Calculated properties

compound & symmetry & theory & average volume per atom [Å^3/atom] \\
\hline
Tl2LiMnH6 & P-3m1 & MACE-MPA-0 (machine-learned potential) & 13.1 \\
ZrNbO4 & I4_1md & SevenNet-0 (machine-learned potential) & 12.8 \\
MgY2Ni9 & R3m & r²SCAN & 13.6 \\
Ta3IrRh2 & P4/mmm & PET-MAD-S 1.6 (machine-learned potential) & 15.7 \\
Sr2ZnNBi & P2_1/m & r²SCAN & 25.9 \\
ordered Sr1.5Ca0.5CuSb & P-4m2 & SevenNet-l3i5+D3(BJ) (machine-learned potential) & 27.9 \\
Ba5ZnIn2 & Pbam & PBEsol & 38.8 \\
CuAu5 & P2/m & PBEsol & 16.1 \\
ordered FeCo2In0.25Ga0.75 & Pm-3m & r²SCAN & 11.8 \\
ordered BaTa0.5Nb0.5O3 & Fm-3m & r2SCAN+rVV10 & 13.7 \\
BaSrY2F10 & C2/m & r²SCAN & 20.5 \\
Cu3AuAg2Zn8 & Pm & PBEsol & 14.5 \\
ordered TiPtS3Te0.5Se0.5 & P1 & r2SCAN+D3(BJ) & 20.2 \\
Cs2CaZn2S4 & C2/m & PET-OMAD-S+D3(BJ) (machine-learned potential) & 24.2 \\
ordered Ti2PdSi1.5Ge0.5 & Amm2 & r2SCAN+SOC & 15.0 \\
TlInCuCl2Br2 & Cmcm & PBEsol & 25.2 \\
ordered In0.25Al0.75P0.75Sb0.25 & R3m & PBEsol & 23.7 \\
LiAgPbMnCl6 & R3 & r2SCAN+rVV10 & 24.4 \\
ordered Zr0.5Ti0.5NbMn4 & P3m1 & MACE-MPA-0 (machine-learned potential) & 13.4 \\
ZrTe2S & P2_1/m & r2SCAN+D3(BJ) & 25.8 \\
BaMnAlIn2 & P4/mmm & PBEsol & 24.1 \\
Sc2Fe2CSn2 & C2/m & PBEsol & 16.1 \\
Ta4Ti2SnPb & C2 & r²SCAN & 18.6 \\
CsBeCl3 & C2/m & PBEsol & 27.7 \\
TiNb5Rh4Cu4Al2 & Fmm2 & PET-OMAD-S (machine-learned potential) & 14.7 \\
Ir4Rh3 & I4/mmm & MACE-MPA-0 (machine-learned potential) & 14.3 \\
ordered Cs1.5K0.5AgSb & Pm & r2SCAN+SOC & 40.5 \\
PdAg4Zn5 & P4/mmm & r²SCAN & 15.2 \\
CoPt4Ni & P4/mmm & PBEsol & 13.6 \\
VOBr2 & Immm & LDA & 19.5 \\
Ag2AlBO4 & I-4 & PBEsol & 10.8 \\
ordered Al0.75Ga0.25Sb & P-43m & PBEsol & 29.2 \\